DFT results

Task: estimate the r²SCAN+U result for BaErMn<sub>2</sub>O<sub>5</sub> [P4/nmm, tetragonal].
Answer: average Bader volume of Ba 22.2 Å³, average Bader volume of Er 12.4 Å³, average Bader volume of Mn 9.3 Å³ and average Bader volume of O 12.6 Å³

Q: What does r2SCAN give for Y<sub>2</sub>AuAl<sub>6</sub>Si<sub>4</sub> [R-3m, rhombohedral]?
A: The average Bader volume of Y is 16.3 Å³, the average Bader volume of Au is 38.6 Å³, the average Bader volume of Al is 7.9 Å³ and the average Bader volume of Si is 34.0 Å³.

Q: What does r2SCAN give for Mg<sub>8</sub>CuAu<sub>2</sub> [C2/m, monoclinic]?
A: The average Bader volume of Mg is 7.8 Å³, the average Bader volume of Cu is 47.4 Å³ and the average Bader volume of Au is 50.7 Å³.

Task: estimate the r²SCAN+rVV10 result for Pd3AuBi8 [R-3].
Answer: average Bader volume of Pd 21.0 Å³, average Bader volume of Au 25.1 Å³ and average Bader volume of Bi 28.0 Å³

Task: estimate the r2SCAN result for Ni<sub>9</sub>InGa<sub>2</sub> [P4/mmm, tetragonal].
Answer: average Bader volume of Ni 11.5 Å³, average Bader volume of In 13.9 Å³ and average Bader volume of Ga 11.0 Å³

Task: estimate the r2SCAN result for BaLa<sub>2</sub>Ni [R-3m, rhombohedral].
Answer: average Bader volume of Ba 50.7 Å³, average Bader volume of La 38.2 Å³ and average Bader volume of Ni 28.8 Å³

Task: estimate the r2SCAN result for CuCr4VSe8 [F-43m].
Answer: average Bader volume of Cu 15.6 Å³, average Bader volume of Cr 10.8 Å³, average Bader volume of V 13.1 Å³ and average Bader volume of Se 27.3 Å³

Q: What does r²SCAN+rVV10 give for C<sub>6</sub>H<sub>21</sub>BN<sub>3</sub>P [Cc, monoclinic]?
A: The average Bader volume of C is 9.1 Å³, the average Bader volume of H is 7.3 Å³, the average Bader volume of B is 3.8 Å³, the average Bader volume of P is 8.3 Å³ and the average Bader volume of N is 12.0 Å³.